Calculated properties

| Formula | Space group | Theory | Electron mass within layers [m_e] | Electron density of states mass [m_e] | Effective density of conduction states at 300 K [per cm³] | Distance to the next conduction band of its spin [eV] | Distance to the conduction bottom of the other spin [eV] | Hole mass [m_e] |
|---|---|---|---|---|---|---|---|---|
| C8H12CuN2O8S2 | P2_1/c, monoclinic | r2SCAN+rVV10 | 29 | 13 | 1.1e+21 | 0.00 | 1.12 | 7.6 |